Calculated properties

According to CCSD(T)//PBE0-D3(BJ), the gas-phase reaction SnCl3(OCH2CF3) → SnCl3 + OCH2CF3 (remark: not checked against measurements) has a bond-breaking enthalpy at 298 K of 320.0 kJ mol⁻¹.
According to ωB97M(2)//PBE0-D3(BJ), the gas-phase reaction ZrF4(PH3) → ZrF4 + PH3 (remark: not checked against measurements) has a bond-breaking enthalpy at 298 K of 38.2 kJ mol⁻¹.
According to PBE0-D3(BJ), the gas-phase reaction BMe2(CH2tBu) → BMe2 + CH2tBu (remark: not checked against measurements) has a bond-breaking enthalpy at 298 K of 400.2 kJ mol⁻¹ and a reaction entropy ΔSr (298 K, 1 bar) of 203 J/(mol K).
At the ωB97M-V//PBE0-D3(BJ) level, the gas-phase reaction GaEt3(py) → GaEt3 + pyridine (py: pyridine) (remark: this method missed its lab check) shows a bond-breaking enthalpy at 298 K of 80.2 kJ mol⁻¹, a Gibbs energy change on reaction at 298 K and 1 bar of 31 kJ mol⁻¹, a Gibbs energy change on reaction at 500 K and 1 bar of -3 kJ mol⁻¹ and a Gibbs energy change on reaction at 700 K and 1 bar of -37 kJ mol⁻¹.
At the ωB97M(2)//PBE0-D3(BJ) level, the gas-phase reaction Cu(hfac)(C2Me2) → Cu(hfac) + butyne (C2Me2: 2-butyne, butyne: 2-butyne, hfac: hexafluoroacetylacetonato) (remark: this method missed its lab check) shows a bond-breaking enthalpy at 298 K of 184.1 kJ mol⁻¹.
According to r²SCAN-D4//PBE0-D3(BJ), the gas-phase reaction AlCl2(OSiH3) → AlCl(OSiH3) + Cl (remark: not checked against measurements) has a bond-breaking enthalpy at 298 K of 479.3 kJ mol⁻¹.
At the CCSD(T)//PBE0-D3(BJ) level, the gas-phase reaction GeH3(vinyl) → GeH3 + vinyl (remark: not checked against measurements) shows a bond-breaking enthalpy at 298 K of 358.7 kJ mol⁻¹.
At the ωB97M-V//PBE0-D3(BJ) level, the gas-phase reaction GeCl3 → GeCl2 + Cl shows a bond-breaking enthalpy at 298 K of 186.0 kJ mol⁻¹, a Gibbs energy change on reaction at 298 K and 1 bar of 149 kJ mol⁻¹, a Gibbs energy change on reaction at 500 K and 1 bar of 123 kJ mol⁻¹ and a Gibbs energy change on reaction at 700 K and 1 bar of 97 kJ mol⁻¹.
At the r²SCAN-D4//PBE0-D3(BJ) level, the gas-phase reaction BaCl2 → BaCl + Cl (remark: not checked against measurements) shows a bond-breaking enthalpy at 298 K of 491.7 kJ mol⁻¹.
According to r²SCAN-D4//PBE0-D3(BJ), the gas-phase reaction SnMe3(NEtMe) → SnMe2(NEtMe) + Me has a bond-breaking enthalpy at 298 K of 242.2 kJ mol⁻¹.
According to ωB97M(2)//PBE0-D3(BJ), the gas-phase reaction BH2(OH) → BH2 + OH (remark: not checked against measurements) has a bond-breaking enthalpy at 298 K of 636.8 kJ mol⁻¹.
At the CCSD(T)//PBE0-D3(BJ) level, the gas-phase reaction SiCp(NMe2)3 → Si(NMe2)3 + Cp (remark: not checked against measurements) shows a bond-breaking enthalpy at 298 K of 322.8 kJ mol⁻¹.
At the PBE0-D3(BJ) level, the gas-phase reaction Ta(iBu)F4 → TaF4 + iBu shows a bond-breaking enthalpy at 298 K of 271.7 kJ mol⁻¹ and a reaction entropy ΔSr (298 K, 1 bar) of 187 J/(mol K).
At the r²SCAN-D4//PBE0-D3(BJ) level, the gas-phase reaction Ge(EtCp)2 → Ge(EtCp) + EtCp (remark: not checked against measurements) shows a bond-breaking enthalpy at 298 K of 246.9 kJ mol⁻¹.
At the CCSD(T)//PBE0-D3(BJ) level, the gas-phase reaction GaMe2I → GaMeI + Me (remark: not checked against measurements) shows a bond-breaking enthalpy at 298 K of 309.7 kJ mol⁻¹.
According to ωB97M-V//PBE0-D3(BJ), the gas-phase reaction CaCl2 → CaCl + Cl (remark: not checked against measurements) has a bond-breaking enthalpy at 298 K of 491.7 kJ mol⁻¹, a Gibbs energy change on reaction at 298 K and 1 bar of 457 kJ mol⁻¹, a Gibbs energy change on reaction at 500 K and 1 bar of 431 kJ mol⁻¹ and a Gibbs energy change on reaction at 700 K and 1 bar of 405 kJ mol⁻¹.